| Compound | Symmetry | Case | Method | Remark | Result |
|---|---|---|---|---|---|
| Bi3InO6 | R-3 | Sn on Bi's site, in the growth that favours it most | r²SCAN with HSE06 band edges | - | formation energy with Fermi level in mid gap 0.83 eV |
| intermetallic Y3Os | No. 62 | 189Os Mössbauer spectrum | DFT (r2SCAN) | - | quadrupole coupling (Os) 11.18 mm/s; field gradient Vzz (Os) 15.7 ×10²¹ V/m²; field gradient's asymmetry (Os) 0.15 |
| CsRbAuH3 | P63/mmc | 197Au Mössbauer spectrum | DFT (r2SCAN) | - | quadrupole splitting (Au) 10.25 mm/s; field gradient Vzz (Au) 96.6 ×10²¹ V/m²; field gradient's asymmetry (Au) 0.00 |
| MnAl2Si (manganese aluminum silicide) | No. 194 | - | r²SCAN with spin–orbit coupling | - | magnetic anisotropy constant 0.014 MJ/m³; magnetic anisotropy energy 0.0048 meV per magnetic atom |
| Cu3Co4ZrO12 (copper cobalt zirconium oxide) | No. 204 | - | hybrid DFT (HSE06) | - | sizes of the largest moments within atomic spheres (Cu) 0.71 μB |
| BaNb2O6 | Pbam | interstitial Ba, in the growth that favours it most | r²SCAN with HSE06 band edges | further charges may be stable | formation energy with Fermi level at valence band top (charge +2) -3.29 eV |
| Ce2Pd4In5 | P21/m | - | DFT (r2SCAN) | - | mean Bader basin volume (Ce) 21.7 Å³; mean Bader basin volume (Pd) 21.4 Å³; mean Bader basin volume (In) 21.0 Å³ |
| SrInAs | Pnma | - | HSE06 with spin–orbit coupling | - | undoped Seebeck coefficient (900 K) 1 μV/K |